First-principles data

At the r²SCAN's bands fitted to HSE06's (with spin-orbit coupling) level, Cd4GeS6 (space group Cc, monoclinic) shows a bandgap of the input band structure (HSE06 with SOC) of 2.43 eV.

According to r²SCAN's bands fitted to HSE06's (with spin-orbit coupling), KMgBO3 (space group P213) has a bandgap of the input band structure (HSE06 with SOC) of 6.17 eV.